DFT results

Crystal  Space group  Case  Theory  Result
LaCo2Ge2  I4/mmm  -  PET-OMAD-S (machine-learned potential)  min. optical phonon freq. at Γ (imag. as negative) 96.11 cm-1
KYPo2  P63/mmc  -  PBEsol  min. optical phonon freq. at Γ (imag. as negative) 23.21 cm-1; average ε_∞ 8.190; long-wavelength index of refraction (isotropic average) 2.862; double refraction (n_e − n_o) -0.526
Mg2YAu2  I4/mmm  -  r2SCAN  min. optical phonon freq. at Γ (imag. as negative) 65.68 cm-1
BaPbSO6  P312  on the lattice of RaPbSO6  HISS+SOC  min. optical phonon freq. at Γ (imag. as negative) 84.82 cm-1